ordered SnS<sub>1.5</sub>Se<sub>0.5</sub>, two-dimensional (2D) nanosheet, uniaxial ε = +1.5% along the shortest lattice translation | PBEsol | strain energy: 1.709 meV per atom | uniaxial membrane stress (negative in compression): 0.948 N/m
CdHgZnS3 (P3m1), -1.2% biaxial strain in the (0001) plane | PBEsol | strain energy: 2.396 meV per atom | average in-plane stress (tensile positive): -1.256 GPa
LiAg2 (P-62m), -3.6% uniaxial strain along [1-100], other dimensions held | RPBE | strain energy: 5.980 meV per atom | tension-positive uniaxial stress: -3.001 GPa
B1 MgS, (001) biaxial strain, ε = -1% | PET-OMAD-S (machine-learned potential) | strain energy: 1.853 meV per atom | average in-plane stress (tensile positive): -1.746 GPa
ordered Sn<sub>0.25</sub>Ge<sub>0.625</sub>Si<sub>0.125</sub> (P3m1, No. 156), under +3.38% shear between [11-20] and [1-100] | PBE | strain energy: 3.363 meV per atom | shear stress σ<sub>s</sub>: 1.197 GPa
Ti5CN4 (C2/m), -3% biaxial strain in the (001) plane, other dimensions held | MACE-MPA-0 (machine-learned potential) | strain energy: 40.00 meV per atom | average in-plane stress (tensile positive): -24.23 GPa
Sn3Se5S, sheet, -1% biaxial strain in its plane | PET-OMAD-S (machine-learned potential) | strain energy: 2.048 meV per atom | average in-plane stress σ<sub>2D</sub> (+ tensile, − compressive): -0.812 N/m
CuPt-ordered InAlP2 (R3m), -4.5% biaxial strain in the (0001) plane, other dimensions held | TPSS | strain energy: 58.26 meV per atom | average in-plane stress (tensile positive): -9.529 GPa
ordered Zr<sub>0.25</sub>Ti<sub>0.75</sub>O<sub>2</sub> (C222, No. 21), -1.5% uniaxial deformation along [001] | GFN1-xTB (tight binding) | strain energy: 1.211 meV per atom | tension-positive uniaxial stress: -2.394 GPa
Co<sub>3</sub>NiCu (R3m, No. 160), +1.6% uniaxial deformation along [0001] | SevenNet-0 (machine-learned potential) | strain energy: 1.873 meV per atom | tension-positive uniaxial stress: 3.375 GPa
Bi<sub>3</sub>V<sub>3</sub>N<sub>8</sub> (Pm, No. 6), -1.2% uniaxial deformation along [100] | SevenNet-0 (machine-learned potential) | strain energy: 0.205 meV per atom | tension-positive uniaxial stress: -0.331 GPa
ferruccite (NaBF<sub>4</sub>) (Cmcm, No. 63), under +2.4% shear between [010] and [001] | MACE-MPA-0 (machine-learned potential) | strain energy: 0.246 meV per atom | shear stress σ<sub>s</sub>: 0.261 GPa
TiW (Pm-3m, No. 221), (001) biaxial strain, ε = +0.5% | PET-OMAD-S (machine-learned potential) | strain energy: 0.303 meV per atom | average in-plane stress (tensile positive): 0.579 GPa
BaZrTe<sub>6</sub> (Amm2, No. 38), (001) biaxial strain, ε = +1.5% | PBE+D3(BJ) | strain energy: 4.873 meV per atom | average in-plane stress (tensile positive): 1.644 GPa
ordered Ge<sub>0.25</sub>Si<sub>0.75</sub>O<sub>2</sub> (C2/m, No. 12), (100) biaxial strain, ε = +1.5% | PBE (remark: doubtful) | strain energy: 5.805 meV per atom
ordered PbZr<sub>0.5</sub>Ti<sub>0.5</sub>O<sub>3</sub> (Amm2, No. 38), (001) biaxial strain, ε = +3% | PBEsol | strain energy: 19.63 meV per atom | average in-plane stress (tensile positive): 7.697 GPa
Mn<sub>3</sub>PtNi<sub>2</sub>Sb<sub>3</sub> (P3m1, No. 156), (0001) biaxial strain, ε = -3% | SevenNet-0 (machine-learned potential) | strain energy: 11.64 meV per atom | average in-plane stress (tensile positive): -3.245 GPa
SnGe3 (P63mc), +1% biaxial strain in the (0001) plane | r2SCAN | strain energy: 2.027 meV per atom | average in-plane stress (tensile positive): 1.291 GPa
Ti<sub>2</sub>Sn<sub>3</sub>S<sub>5</sub>Se<sub>5</sub> (P3m1, No. 156), +3% equibiaxial strain in (0001), other strain components zero | PET-OMAD-S+D3(BJ) (machine-learned potential) | strain energy: 17.39 meV per atom | average in-plane stress (tensile positive): 4.214 GPa
MnCoNi<sub>2</sub> (Pmmm, No. 47), (010) biaxial strain, ε = +1.5% | MEAM (force field) | strain energy: 3.086 meV per atom | average in-plane stress (tensile positive): 2.846 GPa
ordered In<sub>0.5</sub>Ga<sub>0.5</sub>As<sub>0.5</sub>Sb<sub>0.5</sub> (Pmm2, No. 25), under uniaxial strain of -2.25% in the [010] direction, other dimensions fixed | PBEsol | strain energy: 4.763 meV per atom | tension-positive uniaxial stress: -2.346 GPa
C, two-dimensional (2D) nanosheet, +2% in-plane uniaxial strain perpendicular to the shortest lattice vector, other dimensions fixed | revPBE (remark: doubtful: the k-mesh, or the interpolation on it, may be too coarse) | strain energy: 9.227 meV per atom | uniaxial membrane stress (negative in compression): 6.414 N/m
tetragonal Sr<sub>2</sub>NiMoO<sub>6</sub>, under uniaxial strain of +3% in the [100] direction, other dimensions fixed | PET-OMat-S (machine-learned potential) | strain energy: 7.346 meV per atom | tension-positive uniaxial stress: 6.047 GPa
NiAl (R-3m), +0.8% uniaxial strain along [1-100] | MACE-MPA-0 (machine-learned potential) | strain energy: 0.326 meV per atom | tension-positive uniaxial stress: 1.056 GPa
γ-TiFeH<sub>2</sub> (Cmmm, No. 65), (001) biaxial strain, ε = -0.8% | CHGNet 0.3.0 (machine-learned potential) | strain energy: 0.749 meV per atom | average in-plane stress (tensile positive): -2.002 GPa
ZrSn<sub>3</sub>Se<sub>8</sub> (P-3m1, No. 164), (0001) biaxial strain, ε = +1.5% | LDA | strain energy: 4.213 meV per atom | average in-plane stress (tensile positive): 1.798 GPa
ScGaAl<sub>2</sub>O<sub>6</sub> (R3, No. 146), under uniaxial strain of +1.5% in the [0001] direction, other dimensions fixed | PBEsol | strain energy: 1.900 meV per atom | tension-positive uniaxial stress: 4.757 GPa
ordered InP<sub>0.5</sub>As<sub>0.5</sub> (P-4m2, No. 115), (001) biaxial strain, ε = +0.5% | CHGNet 0.3.0 (machine-learned potential) | strain energy: 0.155 meV per atom | average in-plane stress (tensile positive): 0.166 GPa
h-BN (P6<sub>3</sub>/mmc, No. 194), +1.5% equibiaxial strain in (0001), other strain components zero | LDA | strain energy: 13.20 meV per atom | average in-plane stress (tensile positive): 15.51 GPa
In<sub>7</sub>P<sub>5</sub>As<sub>2</sub> (R3m, No. 160), (0001) biaxial strain, ε = +1% | SevenNet-0 (machine-learned potential) | strain energy: 1.785 meV per atom | average in-plane stress (tensile positive): 1.003 GPa
CsLuC2O6 (C2/c), +1% uniaxial strain along [100] | r2SCAN | strain energy: 0.095 meV per atom | tension-positive uniaxial stress: 0.353 GPa
Ti<sub>3</sub>VC<sub>2</sub>N<sub>2</sub> (R3m, No. 160), (0001) biaxial strain, ε = -3% | PET-MAD-S 1.6 (machine-learned potential) | strain energy: 27.11 meV per atom | average in-plane stress (tensile positive): -15.73 GPa